Computed values

When Ag2InAlSe4 [I-4, #82] is calculated with r²SCAN+rVV10 and r²SCAN, the centre of the most intense infrared absorption band is 353 cm^-1, the integrated intensity of the strongest infrared absorption band is 652 km/mol, the sum of IR intensities is 1585 km/mol and the maximum polar-mode LO frequency ωLO is 369 cm^-1. When Cu2UO2(PO4)2 [C2/m] is calculated with r²SCAN and HSE06, the centre of the most intense infrared absorption band is 1084 cm^-1, the integrated intensity of the strongest infrared absorption band is 3630 km/mol, the sum of IR intensities is 13453 km/mol and the maximum polar-mode LO frequency ωLO is 1216 cm^-1.